{"compound": "outward diffusive transport of H at the mixed Co–Si termination of CoSi2(110)", "system": "adsorbed H at 9.9 nm⁻² (8/cell), least-bound atom only, rest left on the surface, outward from its best site 2.15–4.3 Å into the slab to its best site in the top 2.15 Å, tunnelling omitted", "method": "BEEF-vdW + harmonic transition-state theory on rescaled rev-vdW-DF2 geometries and vibrations", "remark": "not checked against measurements", "log₁₀[k(200 °C)/s⁻¹]": 11.2, "log₁₀[k(300 °C)/s⁻¹]": 11.6, "log₁₀[k(400 °C)/s⁻¹]": 11.8}
{"compound": "CH3CH(CH3)N* → CH3C(CH3)N* + H* on the Ni/Si-terminated NiSi(010) surface (lattice parameters b < a < c)", "method": "RPBE//rev-vdW-DF2", "remark": "not checked against measurements", "energy change of the surface reaction, each species adsorbed on its own [eV]": 0.10}
{"compound": "8-formula-unit BaTiO3 perovskite supercell with 2 Pb substituted for Ba", "system": "unstressed Cm phase, single quasi-random configuration, pseudocubic frame with a ≤ b ≤ c", "method": "LDA", "remark": "not checked against measurements", "unit-cell dimension a [Å]": 3.921, "b-axis length [Å]": 3.921, "unit-cell edge length c [Å]": 3.971, "volume per formula unit [Å^3]": 61.05, "mean metal–anion–metal bridging angle between octahedra [°]": 173.4, "maximum absolute deviation of the lattice angles α, β, γ from 90° [°]": 0.1}
{"compound": "amorphous ternary oxide containing indium and zinc in a mole ratio of 2 to 1", "system": "O atom (bonded to 3 In and 1 Zn; 3.29 Å from the defect) at an O vacancy holding one H (charge +1; as H on metal; the missing O was bonded to 4 In and 1 Zn; nearest metals Zn at 2.1 Å, In at 2.3 Å, In at 2.3 Å, In at 2.5 Å and In at 2.7 Å)", "method": "r2SCAN", "remark": "not checked against measurements; a learned potential made the glass; without the cell's charged background, about 0.2 eV higher per unit of positive charge; with the core hole its sign may differ", "O 1s binding energy shift without final-state effects, relative to the O average in the defect-free film [eV]": -0.02, "initial-state O 1s core-level shift (CLS) from the same atom's binding energy in the pristine structure [eV]": -0.15}
{"compound": "bilayer of a-HfO2 on top of a-InGa3Zn2O8", "system": "O atom (bonded to 1 Zn at 1.97 Å and 3 Hf at 2.00 to 2.58 Å; 3.6 Å from the defect's centre; 1.6 Å into the amorphous HfO2 from the interface) at an O vacancy (charge +2; 1.1 Å into the amorphous HfO2 from the interface) in a stack", "method": "r2SCAN ΔSCF on HSE06 geometries", "remark": "atoms' shifts narrowly missed their lab check; one small model of the interface; includes a wider rearrangement of the stack", "O 1s CLS vs. mean BE inside defect-free a-HfO2 [eV]": 0.60}
{"compound": "amorphous In-Ga-Zn-O (In:Ga:Zn = 3:2:1)", "system": "Ga atom (neighbours O at 1.82, 1.86, 1.88 and 1.93 Å; nearest metal In at 3.10 Å; 3.34 Å from the defect) at an O vacancy holding one H (charge 0; as H on metal; the missing O was bonded to 4 In; nearest metals In at 2.1 Å, In at 2.1 Å, In at 2.1 Å, In at 2.6 Å and In at 2.9 Å)", "method": "HSE06 on r2SCAN geometries", "remark": "a learned potential made the glass; it may ionize in a larger cell; this form is never the stable one in HSE06", "s contribution to the local spin moment in the PAW sphere [electrons]": 0.001, "atomic p spin population (PAW sphere) [electrons]": 0.000, "atomic d spin population ρd within the PAW radius [electrons]": 0.001}
{"compound": "isolated slab with 6 metal-atom layers built from bulk ferroelectric Pca21 Hf0.5Zr0.5O2 in the (100) orientation", "system": "spontaneous polarization along c, Hf and Zr on alternating atomic planes, substitutional NH on O sites at 1 per 26 Å² of each surface", "method": "LDA on r2SCAN+rVV10 geometries", "remark": "not checked against measurements; the bare film is only metastable", "energy per O-to-NH exchange on the clean film by reaction with NH3 and loss of H2O (products minus reactants) [eV]": 0.971}
{"compound": "gaseous Pb(OH)4", "system": "name: tetrahydroxolead", "method": "binary-encounter-Bethe (BEB) theory on G0W0 levels//ωB97X-D3(BJ)", "remark": "not checked against measurements; too low, as an outer core shell is left out", "total electron-impact ionization cross section at 100 eV [Å²]": 11.5, "total electron-impact ionization cross section at 200 eV [Å²]": 9.67, "total electron-impact ionization cross section at 500 eV [Å²]": 5.94, "total electron-impact ionization cross section at 1000 eV [Å²]": 3.67}
{"compound": "clean (10-10) surface of GaN", "system": "C atom (bonded to 3 H and Al; one of 2 alike) of intact adsorbed AlMe3, adsorbate coverage of 1.01 per nm²", "method": "HSE06 ΔSCF on r2SCAN+rVV10 geometries", "remark": "not checked against measurements; partly dissociated, with a bond stretched by over 18%; at best metastable, as a reacted form is lower", "C 1s binding energy shift relative to C bonded to 3 H and Al in gas-phase trimethylaluminum [eV]": -1.08}
{"compound": "SiH2I2* → SiHI2* + H* over Si-terminated tetragonal MoSi2(112) in the presence of 2.4 (CH3)3CN per nm²", "system": "surface cell area 1.65 nm²", "method": "r2SCAN+rVV10//rev-vdW-DF2", "remark": "not checked against measurements", "energy change of the surface reaction, each species adsorbed on its own [eV]": -1.26}
{"compound": "Si", "system": "point defect Tc_Si, net magnetization 2 μB (q = +1), 1 μB (q = 0)", "method": "r2SCAN", "remark": "one charge would lose its carrier to a band; such values missed their lab check", "reorganization energy in charge state +1, from the optimized geometry of charge state 0 [eV]": 0.06, "S (q = +1, from the q = 0 geometry)": 1.6, "effective phonon energy at charge +1, +1/0 configuration coordinate [meV]": 34, "reorganization energy in charge state 0, from the optimized geometry of charge state +1 [eV]": 0.06, "S (q = 0, from the q = +1 geometry)": 1.7, "effective phonon energy at charge 0, +1/0 configuration coordinate [meV]": 36}
{"compound": "the first transition state in the aqueous cleavage of the In-N bond of InF2(H2O)-NHIn(OH)2(H2O) (a cluster model of InN) by F⁻", "system": "3 further explicit waters, etchant at 1 mol/L, a path on which the metal first binds the new group; at this point: In-F forms", "method": "ωB97M-V/SMD//B3LYP-D4", "In–N(leaving group) Wiberg bond index": 0.44, "intrinsic atomic orbital (IAO) charge on the In center [e]": 1.59, "partial charge on the leaving nitrogen from intrinsic atomic orbital analysis [e]": -1.00, "Wiberg bond index of the forming In–F bond": 0.10}
{"compound": "saddle point of the gas-phase TaBr5 + HN(CH3)2 → Ta(N(CH3)2)Br4 + HBr protolysis step", "system": "on the S = 0 spin surface", "method": "ωB97X-D3(BJ)", "absolute value of the imaginary frequency [cm⁻¹]": 45, "net Hirshfeld charge on the first reactant moiety [e]": -0.15}
{"compound": "polar Pca2_1 Hf0.5Zr0.5O2(111) slab between the (0001) faces of two ruthenium electrodes shorted together", "system": "6 cation planes thick, ordered alloy, hcp Ru strained to fit the film, abrupt single-domain model, polarization counted from cubic fluorite, with Sc in place of all the outermost cations and 1/2 O removed for each outermost cation at its top interface, polarized away from the top interface, at the interface that the polarization points away from", "method": "r2SCAN+rVV10", "remark": "not checked against measurements; the film reconstructed here", "distance along the interface normal from the film's last cations to the 1st electrode layer [Å]": 2.79, "Δz_buckling (first electrode layer) [Å]": 0.14, "net Bader charge on the half of the electrode adjacent to the interface [e/nm²]": 0.61, "mean Bader charge on the outermost oxygen atoms of the film [e]": -1.22, "maximum height of the film's O atoms above its outermost cation plane [Å]": 1.15}
{"compound": "α-cristobalite SiO2(101), θ(F) = 4.9 nm⁻²", "system": "etch step (*O)SiF3 + Cl(g) → *O• + SiClF3(g) (Cl• breaking the last Si-O back bond, from the Si side; once the site has reacted with 2 HF), 1.63 nm² surface cell", "method": "r2SCAN+rVV10", "remark": "this method missed its lab check on barriers; semilocal DFT tends to lower or remove radicals' barriers", "ΔE‡ relative to the adsorbed state [eV]": 1.47, "energy barrier of the back reaction from the adsorbed products [eV]": 0.31, "Ea,overall (largest rise from any state to a later one, incl. desorption) [eV]": 1.60}
{"compound": "ZnO (wurtzite), Ca content 25% of cation sites", "system": "(0001) film, biaxial strain ε = +3%, one quasi-random cation arrangement in a Zn36Ca12O48 cell", "method": "r2SCAN+rVV10", "remark": "not checked against measurements", "longitudinal sound velocity v33^D [km/s]": 5.75}
{"compound": "2H-WS2", "space_group": "P63/mmc", "system": "Cl on S's site next to interstitial H, 2H polytype, at the measured lattice, charge 0, Cs symmetry, local vibrational mode: the 2nd highest of 6, a bend or wag of H across its bonds to W and Cl", "method": "r2SCAN", "kinetic energy distribution (KED) fraction for the H atom in the defect": 0.96, "polar angle θ of the displacement relative to c (defect H) [°]": 48}
{"compound": "non-crystalline HfO2 carrying 6.7 OH per nm² of surface", "system": "Zr atom (in C9H17N2Zr; bonded to 2 N and 5 C, and to 2 O of the surface) of the adsorbed product of the step O-H* + ZrCp(NMe2)3 → O-Zr(C5H5)(NMe2)2* + HNMe2, adsorbate coverage of 0.84 per nm²", "method": "r2SCAN on r2SCAN+rVV10 geometries", "remark": "one small patch, and a learned potential made the glass; the product may have lower forms", "net Bader charge of the zirconium atom in the ground state [e]": 2.40, "net Bader charge of the core-ionized zirconium atom, core-hole charge included [e]": 2.32, "adsorbate's uptake of Bader electrons in response to core ionisation (overstates the charge transfer)": 0.34}
{"compound": "glassy GeSe2", "system": "reaction Ge-Se + H2 → Ge-H + H-Se of one molecule with one Ge-Se bond, one bond selected for low E_product, r = 2.4 Å, θ(Ge–Se–Ge) = 79°, nearest neighbors of attacked Ge: 4 Se, of leaving Se: 2 Ge", "method": "r2SCAN+rVV10", "remark": "a learned potential made the glass", "computed Γ-point band gap of the cell before the molecule is introduced [eV]": 1.28, "computed zone-centre energy gap of the cell before the neighbouring molecule reacts [eV]": 1.26, "computed transition-state band gap at Γ [eV]": 0.79, "computed Eg(Γ) of the product cell [eV]": 1.31}
{"compound": "AlN(10-10) with one NH2 on each top Al and one H on each top N, after adsorption of 8.6 HCl per nm²", "system": "0.93 nm² surface cell", "method": "HSE06//r2SCAN+rVV10", "remark": "a rebuilt layer, which a real surface needn't reach", "local LUMO energy in the slab's upper half (vacuum level as zero) [eV]": -1.58}
{"compound": "4H-SiC", "system": "(Si_C–Mg_Si) defect complex, 4H polytype, charge +3, spin 1/2, on the quasi-cubic site of C and the quasi-cubic site of Si, about Cs symmetry, nucleus: C with 4 Si at 1.83 to 1.89 Å, 1.83 Å from the atom with the most spin, mean of 2 alike", "method": "r2SCAN on HSE06 geometries", "remark": "in a test radical the isotropic part was over 25% off the all-electron value", "isotropic HFCC for ¹³C [MHz]": 18.1, "b(¹³C) (where A∥ = a + 2b) [MHz]": 5.00}
{"compound": "pseudomorphic Al0.25Ga0.75N on GaN(0001)", "system": "N atom (bonded to 1 Al at 1.87 Å and 3 Ga at 1.93 to 1.99 Å; 3.3 Å from the defect's centre; 1.1 Å into the Al0.25Ga0.75N from the interface at the Ga face (0001) of GaN) at an N vacancy (charge -1; 1.6 Å into the GaN from the interface at the Ga face (0001) of GaN) in a stack", "method": "HSE06 ΔSCF", "remark": "atoms' shifts narrowly missed their lab check; one small model of the interface; the alloy is an ordered stand-in; includes this model's interface dipole", "N 1s core-level shift relative to the mean binding energy inside defect-free GaN [eV]": -0.74}
{"compound": "bare (110) surface of RuAl", "system": "ordered monolayer of the amine C4H11N (R-NH2 → RNH2*, R = butyl), Γ = 5.32 molecules nm⁻², 2/cell", "method": "BEEF-vdW on rev-vdW-DF2 geometries", "remark": "this kind of calculation missed its lab check; r2SCAN+rVV10's magnetism here may be an artefact; such changes were mostly too negative; its size may be too small, as electrons may leak into the layer", "work function shift relative to the uncoated surface [eV]": -3.02}
{"compound": "reaction S(O)2(OH)(OOH) + SiH3(GeH3) → H2SO4 + SiH3(OGeH3) in aqueous solution", "system": "in pure water, 1 M undissociated molecules, continuum solvation only", "method": "PBE0-D3(BJ)/SMD//B3LYP-D4", "remark": "checked against only a few measurements", "ΔG of reaction (25 °C) [kJ mol⁻¹]": -427.8}
{"compound": "GaAs", "space_group": "F-43m", "system": "interstitial H at the As core of the perfect 60° dislocation, Burgers vector 1/2⟨110⟩, line along ⟨110⟩, glide plane (111), core structure: glide set, with a 5/7 ring and a single period, one defect per 16.0 Å of line", "method": "r2SCAN", "dNN(H) at the dislocation core, q = +1 [Å]": 1.52, "Löwdin charge on H at the dislocation core in charge state +1 [e]": 0.02, "separation between the most favourable binding site and the centre of the dislocation core in charge state +1 [Å]": 0.4, "percentage excess in Voronoi volume, in the pristine core, at its preferred site in charge state +1 [%]": -0.9}
{"compound": "Al vacancy near the interface of Si3N4 deposited on the polar faces of Al0.25Ga0.75N", "system": "1.4 Å inside Al0.25Ga0.75N from its N-polar (000-1) interface with Si3N4 (interface 2), bonded to 4 N", "method": "HSE06", "remark": "one site in one model; shallow levels aren't counted; includes a wider rearrangement of the stack", "equilibrium charge state with EF = E_VBM of Al0.25Ga0.75N [e]": 3, "q (EF at Al0.25Ga0.75N CBM) [e]": -3}
{"compound": "single In atom adsorbed on Rh(110)", "method": "RPBE", "remark": "the same calculation in r2SCAN+rVV10 missed its lab check on metal adatoms", "adatom binding energy relative to the free atom (negative = bound) [eV]": -3.370}
{"compound": "amorphous ternary oxide containing gallium and zinc in a mole ratio of 2 to 1", "system": "O atom (neighbours Ga at 1.83 Å (which has 4 O), Ga at 1.85 Å (4 O), Zn at 1.97 Å (4 O); 3.06 Å from the defect) at an O vacancy (charge +2; the missing O was bonded to 3 Ga; nearest metals Ga at 2.7 Å, Ga at 2.7 Å, Ga at 3.3 Å, Zn at 3.3 Å and Ga at 3.3 Å)", "method": "r2SCAN", "remark": "such values missed their lab check; a learned potential made the glass", "electric quadrupole coupling constant C_Q of the O-17 nucleus [MHz]": 5.72, "EFG tensor asymmetry": 0.61}
{"compound": "amorphous ternary oxide containing indium and gallium in a mole ratio of 1 to 2", "system": "O atom (bonded to 2 In and 1 Ga; 2.81 Å from the defect) at interstitial H (charge -1; as a hydroxyl; nearest metals Ga at 2.4 Å, Ga at 2.5 Å, Ga at 2.6 Å, Ga at 2.6 Å and In at 2.8 Å)", "method": "HSE06 on r2SCAN geometries", "remark": "such values missed their lab check; a learned potential made the glass; metals trap two of the electrons, and in HSE06 such forms are almost never as stable as charge +1; includes a lasting rearrangement of the glass", "electric quadrupole coupling constant C_Q of the O-17 nucleus [MHz]": 5.84}
{"compound": "atomic N adsorbed on Ru(0001) precovered with 1.9 chd per nm²", "system": "1.59 nm² cell, chd: 1,3-cyclohexadiene", "method": "RPBE//rev-vdW-DF2", "remark": "the same calculation in rev-vdW-DF2 missed its lab check on clean surfaces", "E_f (vs. NH3(g), H2(g)) [eV]": 0.17}
{"compound": "Al_Si substitutional defect near the nitrided SiO2/4H-SiC(11-20) interface", "system": "2.1 Å deep in the 4H-SiC, measured from interface 1", "method": "HISS", "remark": "one site in one model; shallow levels aren't counted", "trap charge state in equilibrium with EF at Ev of 4H-SiC [e]": 0.00, "equilibrium defect charge with EF aligned to the bottom of the conduction band of 4H-SiC [e]": -1}
{"compound": "α-quartz GeO2", "system": "(Si_Ge–Si_Ge) defect complex, charge 0, C1 symmetry, local vibrational mode: the 15th highest of 16, in a phonon gap", "method": "r2SCAN", "KE(O)/KE(mode) for O at 1.62 Å from defect Si (maximum over 3 such atoms)": 0.20, "KE(O)/KE(mode) for O at 1.63 Å from defect Si (maximum over 3 such atoms)": 0.12, "fraction of the mode's kinetic energy on an O atom 1.62 Å from the defect's Si (2nd largest fraction among 3 such atoms)": 0.10, "fraction of the mode's kinetic energy on an O atom 1.63 Å from the defect's Si (2nd largest fraction among 3 such atoms)": 0.09, "fractional contribution of one of the defect's two silicon atoms to the kinetic energy of the mode": 0.09, "E_kin(atom)/E_kin(mode) for the other of the two Si atoms in the defect": 0.06}